Computed values

With r²SCAN+rVV10, we obtain for a polar o-phase (Pca21) ZrO2 (010) film with 5 layers of metal ions and vacuum on both sides (polar axis [001], no adsorbates) (remark: not checked against measurements; it may have no barrier to the lower form; only metastable) an avg. cation Bader charge, cation layer no. 1 from higher-vacuum-level surface of 2.61 e, an avg. cation Bader charge, cation layer no. 2 from higher-vacuum-level surface of 2.66 e, an avg. cation Bader charge, cation layer no. 3 from higher-vacuum-level surface of 2.67 e, an avg. cation Bader charge, cation layer no. 4 from higher-vacuum-level surface of 2.67 e and an avg. cation Bader charge, cation layer no. 5 from higher-vacuum-level surface of 2.60 e. Calculations on a polycrystalline hcp Ru interconnect line with a 1 nm nonconducting liner (trench twice as deep as wide, 295 K, diffuse walls, grain length three times the conductor's width) with PBEsol + a Boltzmann-Landauer line model (remark: not checked against measurements; some of the line model's inputs missed their lab checks; the grain boundaries' resistance may not be converged) yield a normalized line resistance R/L for a 12 nm trench width of 513 Ω/μm. With DD-r²SCAN, we obtain for As on N's site in beta-Si3N4 [P63/m] (on the N site with 3 Si neighbours at a mean 1.73 Å, net spin 1 μB at charge +1 and 0 μB at charge 0, in a metastable form at charge 0) (remark: one charge is never the lowest (negative U); such values missed their lab check) a vertical transition energy for radiative electron capture, initial charge state +1 of 3.21 eV, a Franck-Condon photoionization energy for electron release from charge 0 of 4.81 eV, a vertical emission energy for radiative capture of a hole by the defect in charge state 0 of 2.14 eV and a vertical hole photoionization energy of the defect in charge state +1 of 3.74 eV. With r²SCAN+rVV10, we obtain for lone zinc atom on a free-standing one-layer 1H-MoS2 membrane with a small pore of two neighbouring missing S columns (remark: not checked against measurements) a through-plane migration barrier across the sheet from the landing site of 1.80 eV. Calculations on an isolated pair of neutral Ga and Ba atoms (lowest electronic state found, classical scattering by the repulsive part of the potential, by centre-of-mass energy) with scalar-relativistic ωB97M-V (remark: not checked against measurements) yield a transport cross section at 100 eV of 4.95 Å², a transport cross section at 300 eV of 3.02 Å², a transport cross section at 1000 eV of 1.68 Å² and a transport cross section at 3000 eV of 0.881 Å². With r²SCAN+SOC, we obtain for Bi2Pd3S2 [I213] (DFT-r2SCAN optimised crystal structure) a ⟨v_F⟩ of 5.40 ×10⁵ m/s. With HSE06+rVV10 on r²SCAN+rVV10 geometries, we obtain for single Na atom on free-standing graphene with a six-atom vacancy (one ring removed) whose 6 edge atoms are each terminated by one F (remark: the same calculation in r2SCAN+rVV10 missed its lab check) a binding strength at the deepest site, measured from the isolated atom (positive if bound) of 1.46 eV, a transition-state energy relative to the isolated atom, for passage through the sheet of -1.24 eV, an energy of the most strongly bound site measured from the adatom state on the pristine sheet of -0.67 eV and a transition-state energy of through-layer migration, adatom on the pristine layer as reference of -0.44 eV. Calculations on the reaction Ni(NMe3)2* + 2 Cl* → Ni vacancy + NiCl2(NMe3)2(g) at a top Ni atom (originally bonded to 5 Cl) on NiCl2(10-14) (1.44 nm² cell) with HSE06-D3(BJ)//r²SCAN+rVV10 (remark: not checked against measurements) yield an energy cost of releasing the etch product from the surface into the gas phase of 1.78 eV. With r²SCAN, we obtain for polar orthorhombic (Pca21) Hf0.5Zr0.5O2 with Lu on 12.5% of the cation sites and Ta on 12.5% of the cation sites (stress-free, one quasi-random Hf12Zr12Lu4Ta4O64 cell, lowest unconstrained path found for polarization reversal in 32 formula units) (remark: not checked against measurements) an energy barrier for polarization reversal of 36.8 meV per formula unit. Calculations on bis(2,4-dimethylpentadienyl)ruthenium adsorbed on amorphous MoO3 surface bearing 4.1 OH groups per square nanometer, a model of the native oxide on Mo metal (lateral cell area: 1.46 nm²) with transition-state theory on r²SCAN+rVV10 (remark: not checked against measurements; a structure isn't fully relaxed; includes a surface proton's move; its electronic state is in doubt; one patch of a glass that a learned potential made; with estimated vibrations) yield an activation energy for molecular desorption from the Arrhenius equation at 250 °C of 1.53 eV, a log10(A_des / s⁻¹) for molecular desorption at 250 °C of 21.7, a log10 of the rate coefficient for molecular desorption in s⁻¹ at 150 °C of 3.4, a log10 of the rate coefficient for molecular desorption in s⁻¹ at 250 °C of 6.9, a log10 of the rate coefficient for molecular desorption in s⁻¹ at 350 °C of 9.3 and a log10 of the rate coefficient for molecular desorption in s⁻¹ at 450 °C of 10.9. Calculations on an H atom (neighbours Ga at 1.68 Å (which has 4 O), Zn at 1.94 Å (3 O), In at 2.36 Å (5 O); nearest O at 2.75 and 2.79 Å) at an O vacancy holding one H (charge +1; as H on metal; the missing O was bonded to 1 In, 1 Ga and 1 Zn; nearest metals Ga at 1.8 Å, Zn at 1.9 Å, In at 2.2 Å, In at 3.5 Å and Ga at 3.5 Å) in amorphous In-Ga-Zn oxide (In:Ga:Zn = 2:1:2) with HSE06 on r²SCAN geometries (remark: such values missed their lab check, which had only other elements; a learned potential made the glass) yield a ²H C_Q of 0.060 MHz and an electric field gradient asymmetry parameter of 0.40. With PBEsol ΔSCF on r²SCAN+rVV10 geometries, we obtain for a Cl atom (bonded to In; Cl-In 2.45 Å) of intact adsorbed InCl3 on amorphous Al2O3 with 7.2 OH per nm² (coverage 0.90 per nm²) (remark: not checked against measurements; one small patch, and a learned potential made the glass; the surface is metastable, as it has a lower form; a bond of the surface opens) a Cl 2p3/2 core-electron binding energy shift (ΔCEBE) relative to Cl bound to In in an isolated InCl3 molecule of -2.64 eV.